DFT results

ZrAlMoN3 (I4mm), S replacing N (next to 4 Al, 1 Mo and 1 Zr), 6.67% S / r2SCAN / lattice constant a: 3.092 Å / lattice constant c: 13.34 Å / mean distance from the doped site to its 6 nearest neighbours: 2.435 Å / change in volume per atom: 3.621 %
Bi3Sb2Te2 (C2/m), (100) surface plane, 14.4 Å film / BEEF-vdW / density of states within about 0.2 eV of the Fermi level: 0.337 states/eV per atom
Ca4MgTe4S (Immm) / r2SCAN / volume: 29.6 Å³ per atom
L10 VRh, Zr replacing vanadium, 1 in 16 / LDA (remark: doubtful: it includes the strain energy of another functional's geometry) / substitution energy: -0.43 eV
CrPdP, (10-10)-oriented film, about 11 Å thick, with W for the outermost Cr / HSE06 / calculated band gap: 0.00 eV
Sc4Au2CuGa (R-3m), (11-20) surface plane, 7.0 Å film / HSE06 / work function: 3.80 eV
ZnBi2F12, two-dimensional crystal / HISS / electron affinity: 7.78 eV
In2BSb3 (I-4m2), (100) surface plane, 8.5 Å film / HSE06 (remark: doubtful: it includes the strain energy of another functional's geometry) / surface energy: 0.36 J/m²